r2SCAN ΔSCF on r2SCAN+rVV10 geometries run on a-SiO2 (4.1 OH/nm²), Zr atom (in C4H12N2Zr; bonded to 2 N, and to 2 O of the surface) of the adsorbed product of the step O-H* + O-Zr(NMe2)3* → (O)2Zr(NMe2)2* + HNMe2 (earlier: Zr(NMe2)4 binds at O-H and loses NMe2 as HNMe2), 0.69 nm⁻² coverage (remark: not checked against measurements; one small patch, and a learned potential made the glass; the surface is metastable, as it has a lower form; the product may have lower forms; less sure for a transition metal in a compound) finished: core-level Zr 3d5/2 binding-energy shift (relative to Zr bonded to 4 N in gaseous Zr(NMe2)4) = 1.55 eV, initial-state part of the Zr 3d5/2 shift (relative to Zr bonded to 4 N in gaseous Zr(NMe2)4) = 1.85 eV, final-state (screening) part of the Zr 3d5/2 shift (relative to Zr bonded to 4 N in gaseous Zr(NMe2)4) = -0.30 eV
r2SCAN ΔSCF on r2SCAN+rVV10 geometries run on hydroxylated monoclinic ZrO2 (-111) facet with 4.5 μ-OH groups per nm², surface Zr atom (bonded to 6 O, and to Cl of the adsorbate; 1.6 Å below the adsorbate-free surface's top heavy atom; one of 2 alike) beside intact adsorbed HfCl4, 0.75 nm⁻² coverage (remark: its lab check passed, but had no case like this; a bond of the surface opens; less sure for a transition metal in a compound) finished: core-level Zr 3d5/2 binding-energy shift (relative to the substrate's own line) = 0.13 eV, initial-state part of the Zr 3d5/2 shift (relative to the substrate's own line) = 0.10 eV, final-state (screening) part of the Zr 3d5/2 shift (relative to the substrate's own line) = 0.03 eV
PBEsol ΔSCF on r2SCAN+rVV10 geometries run on bare (0001) surface of α-Al2O3, Zr atom (bonded to 4 N, and to 3 O of the surface) of intact adsorbed Zr(NMe2)4, 0.73 nm⁻² coverage (remark: not checked against measurements; less sure for a transition metal in a compound) finished: core-level Zr 3d5/2 binding-energy shift (relative to Zr bonded to 4 N in gaseous Zr(NMe2)4) = 1.69 eV